{"compound": "Ni2In3Au5Ag2", "space_group": "Imm2", "method": "GGA-PBEsol", "electronic density of states near the Fermi level (within about 0.4 eV) [states/eV per atom]": 0.435}
{"compound": "ordered Si2.5Sn1.5C", "space_group": "Cm", "system": "neutral Si monovacancy (next to 3 C), 30-atom cell", "method": "HSE06 hybrid DFT", "electronic density of states near the Fermi level (within about 0.4 eV) [states/eV per atom]": 0.164}
{"compound": "Hf3Ge2", "space_group": "P4/mbm", "system": "Ge-site Ir, 1 in 12", "method": "HSE06 hybrid DFT", "electronic density of states near the Fermi level (within about 0.4 eV) [states/eV per atom]": 0.507}
{"compound": "Cu2Sb-type MnAlGe", "space_group": "P4/nmm", "system": "Co substituting for Al, 25% Co", "method": "GGA-PBEsol", "electronic density of states near the Fermi level (within about 0.4 eV) [states/eV per atom]": 0.568, "electron spin polarization in an energy window around E_F [%]": -18.87, "total spin moment m_s of the cell [μ_B]": 9.148, "largest local magnetic moment (spin contribution) [μ_B]": 1.962}
{"compound": "Sr2Ir5Ge4", "space_group": "Fmmm", "method": "HSE06 hybrid DFT", "electronic density of states near the Fermi level (within about 0.4 eV) [states/eV per atom]": 0.286}
{"compound": "Mn3Pt5", "space_group": "P2/m", "method": "GGA-PBEsol", "electronic density of states near the Fermi level (within about 0.4 eV) [states/eV per atom]": 0.681, "largest local magnetic moment (spin contribution) [μ_B]": 3.619}
{"compound": "NbPt12Zn3", "space_group": "P4/mmm", "system": "neutral Zn monovacancy (site 2 of 2), 32-atom cell", "method": "r2SCAN-L", "electronic density of states near the Fermi level (within about 0.4 eV) [states/eV per atom]": 0.733}
{"compound": "ordered Hf0.2Zr0.8N", "space_group": "I4/mmm", "system": "Zr-site Ti (site 1 of 2), 25% Ti", "method": "WC", "electronic density of states near the Fermi level (within about 0.4 eV) [states/eV per atom]": 0.360}
{"compound": "CoNi5", "space_group": "Amm2", "system": "Ni-site Pd (site 5 of 5), 1 in 30", "method": "r2SCAN meta-GGA", "electronic density of states near the Fermi level (within about 0.4 eV) [states/eV per atom]": 1.245, "electron spin polarization in an energy window around E_F [%]": -76.46, "total spin moment m_s of the cell [μ_B]": 32.18, "largest local magnetic moment (spin contribution) [μ_B]": 2.046}
{"compound": "ZrVCu2Ge4", "space_group": "P4mm", "system": "Ge-site Ga (next to 4 Cu and 4 V), 1 in 16", "method": "GGA-PBEsol", "electronic density of states near the Fermi level (within about 0.4 eV) [states/eV per atom]": 0.357}
{"compound": "Y2Ge2Bi", "space_group": "P4/mbm", "system": "Bi-site Sn, 1 in 6", "method": "r2SCAN meta-GGA", "electronic density of states near the Fermi level (within about 0.4 eV) [states/eV per atom]": 0.471}
{"compound": "BaSrCdHg3", "space_group": "R3m", "method": "r2SCAN meta-GGA", "electronic density of states near the Fermi level (within about 0.4 eV) [states/eV per atom]": 0.658, "ΔE_mix vs. F-43m BaSrHg4 and F-43m BaSrCd4 [meV per atom]": -13.12}